First-principles data

hydroxylated β-Ga2O3(010) surface with 5.8 terminal and 5.8 bridging OH groups per nm², surface Ga atom (bonded to 4 O, and to F of the adsorbate; 1.9 Å below the adsorbate-free surface's top heavy atom) beside reacted HF (split into F (on Ga) and H2O (with OH from the slab, with no bond to the surface)), adsorption density 0.73 nm⁻² | HSE06 ΔSCF on r²SCAN+rVV10 geometries (remark: its lab check passed, but had no case like this; other products may be lower) | Ga 2p3/2 BE shift from the substrate signal 0.36 eV
clean GaAs(110), surface Ga atom (bonded to 3 As, and to Si of the adsorbate; 0.2 Å below the adsorbate-free surface's top heavy atom) beside the adsorbed product of the step Si2Cl6 → SiCl3* + SiCl3* (SiCl3 = trichlorosilyl), adsorption density 0.74 nm⁻² | HSE06 ΔSCF on r²SCAN+rVV10 geometries (remark: its lab check passed, but had no case like this; the product may have lower forms) | Ga 2p3/2 BE shift from the substrate signal 0.05 eV